Computed values

| Crystal | Case | Method | Shortest adsorbate–surface C–Cu distance (C of the adsorbate, Cu of the surface) [Å] | Shortest adsorbate–surface N–Cu distance (N of the adsorbate, Cu of the surface) [Å] | net Bader charge on the adsorbed molecule [e] |
|---|---|---|---|---|---|
| clean Cu(100) surface | aniline adsorbed, slab cell with a surface area of 1.01 nm² | r²SCAN+rVV10 | 2.20 | 2.22 | -0.14 |